Calculated properties

crystal  space group  system  functional  remark  result
SrPdNiZn(11-20) slab  R3m, no. 160  4.3 Å film  N12  -  calculated band-gap energy 0.0 eV
FeTaNbO6  Cm  -  DFT (LDA)  -  largest local spin magnetic moment μ_spin 3.582 μ_B
Ir3Zn2  R-3m  -  PET-OMAD-S (machine-learned potential)  without LO-TO splitting  ω_max(Γ) 248 cm⁻¹
Ti2VGe2(100) slab  P4/mbm, no. 127  9.8 Å film  DFT-PBEsol  -  E_surf 2.5 J m-2
SnSTe  P21/m, no. 11  -  DFT (LDA)  doubtful: it relaxed to a cell whose proportions differ from the given one's by over 8%  volume 26 Å³/atom
Ti8CN4  R-3m, no. 166  neutral Ti-site vacancy (VTi) (3-fold site), 26-atom cell, from the pure elements  PET-OMat-S (machine-learned potential)  -  energy of formation 2.7 eV
In2GaAlAs4  I-42m, no. 121  Pb at the Ga position (PbGa), 1 in 5  DFT (r2SCAN)  -  length of lattice vector a 5.925 Å; c-axis lattice parameter 11.90 Å; mean distance between the dopant and its 4 nearest neighbours 2.776 Å; relative variation of the volume per atom 2.424 %
Au4InSn5  C2/m, no. 12  Ag at the Au position (AgAu) (next to 2 In and 4 Sn), 1 in 20  DFT (r2SCAN)  -  density of states within about 0.4 eV of the Fermi energy 0.368 states/eV per atom
ScAuO3  Cmmm  neutral Au vacancy (site 2 of 2), 30-atom cell, from the pure elements  DFT-PBEsol  -  energy of formation 3.9 eV
VSe2  R3m  sheet, 1 layer  r2SCAN+rVV10  -  total magnetic moment per atom 0.3 μB/atom
PtTe(101) slab  P42/mmc, no. 131  13.6 Å film  HISS+SOC  doubtful: it includes the strain energy of another functional's geometry  E_surf 0.7 J m-2
Ag5SnSe6  C2/m, no. 12  neutral Se-on-Ag antisite (SeAg) (site 2 of 3), 36-atom cell, from the pure elements  DFT-PBEsol  -  energy of formation 0.3 eV
GaSeS  P1, no. 1  neutral Se-site vacancy (VSe) (2-fold site), 36-atom cell, from the pure elements  r2SCAN+D3(BJ)  doubtful: it includes the strain energy of another functional's geometry  energy of formation 0.9 eV
CaRhN  P4/mmm, no. 123  Cl at the N position (ClN), 1 in 8  r2SCAN+rVV10  -  density of states within about 0.4 eV of the Fermi energy 0.408 states/eV per atom
Sr3Fe2GaO9  P-3m1, no. 164  Ni at the Fe position (NiFe), 1 in 6  DFT (r2SCAN)  -  density of states within about 0.4 eV of the Fermi energy 0.172 states/eV per atom; spin polarisation in the vicinity of the Fermi level 29.44 %; total spin magnetic moment of the cell 17 μ_B; largest local spin magnetic moment μ_spin 2.817 μ_B
Cs2LiCrI6  P-3m1  S substituting for I, 1 in 18  DFT-PBEsol  -  total spin magnetic moment of the cell 8 μ_B; largest local spin magnetic moment μ_spin 3.024 μ_B
Hf2NiSi2  C2/m, no. 12  neutral H interstitial defect (H(i)), 30-atom cell  r2SCAN+rVV10  doubtful: the average over energy may be far from the value at the Fermi level itself, and can even change the other way  density of states within about 0.4 eV of the Fermi energy 0.448 states/eV per atom
IrSn4  P4/nbm, no. 125  -  DFT (r2SCAN)  -  length of lattice vector a 6.384 Å; c-axis lattice parameter 5.700 Å; mass density 9.535 g cm⁻³; average nearest-neighbor distance 2.767 Å; mean nearest-neighbour (NN) distance of tin for a coordination number of 2 2.767 Å
Ba4GeP  P4/mmm, no. 123  As at the P position (AsP), 1 in 4  hybrid DFT (HSE06)  -  substitution energy E_sub -0.3 eV
ordered Hf0.5Zr0.5Ga3  P4/mmm, no. 123  -  DFT (LDA)  -  density of states within about 0.4 eV of the Fermi energy 0.381 states/eV per atom
BeCdSSe(11-20) slab  P3m1, no. 156  17.1 Å film  r2SCAN+rVV10  -  ionisation energy 5.3 eV
Cs2KI3(11-20) slab  P-3m1, no. 164  7.9 Å film  EV93  -  ionisation energy 4.8 eV
Ba3NbFe2O9  P-3m1  Co substituting for Fe, 1 in 4  DFT (r2SCAN)  -  largest local spin magnetic moment μ_spin 3.667 μ_B
Rh2Pt  I4/mmm  -  r2SCAN+SOC  -  density of states within about 0.4 eV of the Fermi energy 1.458 states/eV per atom
ordered Sc0.75Al0.25N  Pmmn, no. 59  Ti at the Sc position (TiSc) (site 1 of 3), 16.7% Ti  hybrid DFT (HSE06)  -  calculated widest band gap in the vicinity of the Fermi level 0.800 eV; calculated energy gap between occupied and unoccupied states 0.000 eV
Pt5AgSi  P4/mmm  neutral Pt vacancy (11-fold site), 28-atom cell  TM  -  density of states within about 0.4 eV of the Fermi energy 0.715 states/eV per atom
BaSrZn2Sn2  P-3m1  -  DFT-PBEsol  -  elastic constant C33 44.45 GPa; elastic constant C44 29.66 GPa; VRH Poisson's ratio 0.210; polycrystalline P-wave velocity 3.746 km/s; vt (polycrystal) 2.270 km/s; Debye temperature from elastic constants 243.9 K
Pd8AuIn2  C2/m  (001) surface, 12.1 Å film  vdW-DF-cx  -  density of states within about 0.2 eV of the Fermi energy 0.625 states/eV per atom
ZrSnS3Se  C2/m, no. 12  neutral S-on-Sn antisite (SSn) (next to 6 S), 24-atom cell, from the pure elements  SCAN  doubtful: it includes the strain energy of another functional's geometry  energy of formation 2.8 eV
BaTiO3  C2221, no. 20  Rb at the Ba position (RbBa) (site 2 of 2), 1 in 6  DFT (r2SCAN)  -  total spin magnetic moment of the cell 1 μ_B; largest local spin magnetic moment μ_spin 0.479 μ_B
Sr3YPt8  Cm, no. 8  neutral Sr-site vacancy (VSr) (next to 12 Pt and 4 Sr), 36-atom cell  hybrid DFT (HSE06)  -  density of states within about 0.4 eV of the Fermi energy 0.492 states/eV per atom
Rh4SiP  R-3m, no. 166  As at the P position (AsP), 1 in 4  DFT-PBEsol  -  density of states within about 0.4 eV of the Fermi energy 0.576 states/eV per atom